First-principles data

crystal  symmetry  case  theory  result
ZrGe₂N₄  P3̄m1, #164  partner: Cu(001)  r2SCAN meta-GGA  work of adhesion at the interface with Cu(001) calculated with the r2SCAN functional 0.35 J m-2
KZr₂N₃  P3̄m1, #164  partner: Cu(001)  r2SCAN meta-GGA  work of adhesion at the interface with Cu(001) calculated with the r2SCAN functional 0.54 J m-2; ratio of work of adhesion to work of cohesion for the interface with Cu(001) (DFT-r2SCAN) 0.15; interfacial energy with Cu(001) (r2SCAN) 2.03 J m-2